Within HSE06, TeSe₃O₈ (C2, No. 5) (remark: doubtful: it includes the strain energy of another functional's geometry) is found to have a TeO₂–SeO₂ mixing energy (P41212 endmembers as reference) of -14.14 meV atom⁻¹.